First-principles data

transition-state theory on RPBE with r2SCAN+rVV10's prefactor run on Pt/Ir(111) (single adatom, B step, triangular microfacet) (remark: the same calculation in r2SCAN+rVV10 missed its lab check on barriers) finished: per-path rate constant for interlayer hopping down the step at 25 °C = 390000 s⁻¹, per-path rate constant for interlayer hopping down the step at 100 °C = 8.3e+06 s⁻¹, per-path rate constant for interlayer hopping down the step at 250 °C = 2.7e+08 s⁻¹, per-path rate constant for interlayer hopping down the step at 400 °C = 1.8e+09 s⁻¹